DFT-PBEsol predicts that Sr$_3$CaS$_2$O$_2$ [#65] (remark: doubtful: the cell and its end members may not have kept one structure) has a Sr$_3$CaO$_4$–Sr$_3$CaS$_4$ mixing energy (Cmmm endmembers as reference) of 266.6 meV atom⁻¹.